{"formula": "PtTiTe2", "sg": "No. 14", "xc": "r2SCAN+rVV10", "theoretical band-gap energy [eV]": 0.33}
{"formula": "GaN0.927As0.073", "sg": "F-43m", "case": "random alloy", "xc": "r²SCAN", "alloy formation energy relative to the end members [meV/atom]": 93.2, "alloy interaction parameter [eV per shared site]": 2.763, "density ρ [g/cm³]": 6.10, "departure of the cell volume from Vegard's law (positive if larger) [%]": -0.2}
{"formula": "alpha-PbO", "sg": "P4/nmm", "case": "interstitial Pb", "xc": "HSE", "E(−/2−) - E_VBM [eV]": 1.94, "E_CBM - E(−/2−) [eV]": 0.02}
{"formula": "ferroelectric orthorhombic ZrO2", "case": "self-trapped hole (STH)", "xc": "r²SCAN", "stabilisation energy of the self-trapped state [eV]": 0.52, "trap level above the valence band edge [eV]": 1.51, "lattice distortion energy [eV]": 0.99, "barrier height for site-to-site hopping [eV]": 0.04}
{"formula": "C", "case": "interstitial chlorine diffusion, diamond-cubic, singly negative", "xc": "CCSD(T) embedded in RPA+", "remark": "The program warned of excitonic_instability at the lowest form or on the highest hop, so an electronic state may not be the lowest; At the highest saddle the closed shell isn't the lowest electronic state; If the spin changes on the way, to 2 unpaired electrons, the barrier in r2SCAN could be as low as 2.56 eV; If the spin changes on the way, to 2 unpaired electrons, the barrier in HSE06 could be as low as 2.89 eV; HSE06's own value at that k-point differs by 0.39 eV from that with the cell's usual sampling, so the defect's levels disperse or its state differs; not checked against measurements", "barrier to long-range migration in 3D [eV]": 2.81}
{"formula": "CuInSe2", "sg": "No. 115", "case": "(1 0 0) surface plane, top layer half a plane of CuSe, then InSe", "xc": "r2SCAN+rVV10", "γ_surf [J/m²]": 0.67}
{"formula": "InAlSb2", "sg": "No. 160", "case": "H_i defect, growth conditions giving the lowest defect formation energy", "xc": "r2SCAN+rVV10 with HSE06 band edges", "formation energy (EF = Eg/2) [eV]": 1.60}
{"formula": "ZrTe5", "sg": "No. 63", "xc": "r2SCAN+rVV10", "theoretical 1L band gap [eV]": 0.00}
{"formula": "SnP2O7", "sg": "P-1", "case": "(100) surface, ending in 2 O over O", "xc": "r²SCAN", "γ_surf [J/m²]": 1.09}
{"formula": "PtGaO2", "sg": "No. 166", "case": "(10-11) surface plane, top layer O, then Ga", "xc": "r²SCAN", "electron work function [eV]": 7.78}
{"formula": "Ba2InNbO6", "sg": "No. 225", "case": "V_Nb^{0} defect, μ_Nb at the Nb-rich limit", "xc": "r²SCAN", "defect formation energy (no ionic relaxation) [eV]": 19.30, "ΔM_net [μB]": 1}
{"formula": "NbCo2B", "sg": "No. 14", "case": "(0 1 0) surface plane, top layer 2 Co, then NbB", "xc": "r²SCAN", "γ_surf [J/m²]": 3.20}